Simulation summary

Calculations on rhombohedral Rb2PaW3O12 in R-3m, no. 166 with r²SCAN yield a Vzz(Rb) of -0.60 ×10²¹ V/m², an EFG asymmetry parameter η at the Rb site of 0.00, a magnitude of the Rb quadrupole coupling constant of 1.94 MHz, a frequency of the uppermost Rb NQR line of 0.972 MHz, a Vzz(W) of 9.75 ×10²¹ V/m² and an EFG asymmetry parameter η at the W site of 0.96.
With r²SCAN, we obtain for Y3Co3Zn in Cmcm a Vzz(Zn) of 7.51 ×10²¹ V/m², an EFG asymmetry parameter η at the Zn site of 0.90, a magnitude of the Zn quadrupole coupling constant of 22.1 MHz and a frequency of the uppermost Zn NQR line of 5.95 MHz.